Q: What does PBE+D3(BJ) give for CdMgZnO3 [Cm] (remark: doubtful: it includes the strain energy of another functional's geometry)?
A: The energy of mixing from CdZn2O3 and CdMg2O3 in the Cm structure is -2.454 meV/atom.